Simulation summary

When ZrTe2 [C2/m] is calculated with r2SCAN+rVV10, the calculated band gap with SOC is 0.00 eV.

When rhombohedral bismuth indium selenide (Bi3In3Se8) [R-3m, No. 166] is calculated with HSE06, the calculated band gap with SOC is 0.00 eV.

We ran r2SCAN on monoclinic bismuth rhodium oxide (Bi5Rh2O12) [C2/m, No. 12] and found that its calculated band gap with SOC is 0.00 eV.

When orthorhombic Nb6W5Al intermetallic [Immm, No. 71] is calculated with r2SCAN, the calculated band gap with SOC is 0.00 eV.

When rhombohedral BaYbAsCl [R3m, No. 160] is calculated with r2SCAN+rVV10, the calculated band gap with SOC is 0.00 eV.

We ran HSE06 on tetragonal calcium magnesium zinc oxide (CaMg6ZnO8) [P4/mmm, No. 123] and found that its calculated band gap with SOC is 4.80 eV.

When tetragonal Y2IrPt3Al4 intermetallic [P-4m2, No. 115] is calculated with r2SCAN, the calculated band gap with SOC is 0.00 eV.

When Sr2RhIrN2 [Pmmm] is calculated with HSE06, the calculated band gap with SOC is 0.00 eV.

When orthorhombic nickel platinum antimonide (Ni5Pt6Sb) [Immm, No. 71] is calculated with r2SCAN, the calculated band gap with SOC is 0.00 eV.

When cubic cobalt tin antimonide (CoSnSb) [F-43m, No. 216] is calculated with r2SCAN, the calculated band gap with SOC is 0.00 eV.

When trigonal TiIrZn intermetallic [P-3m1, No. 164] is calculated with r2SCAN, the calculated band gap with SOC is 0.00 eV.

We ran r2SCAN on monoclinic Sc4BiPSe2 [P2/m, No. 10] and found that its calculated band gap with SOC is 0.00 eV.